{"compound": "Co7CuCa2Sr6O24", "space_group": "No. 1", "method": "HSE06", "sizes of the largest moments within atomic spheres (Co) [μB]": 2.76, "sizes of the largest moments within atomic spheres (Cu) [μB]": 0.93, "sizes of the largest moments within atomic spheres (O) [μB]": 0.20}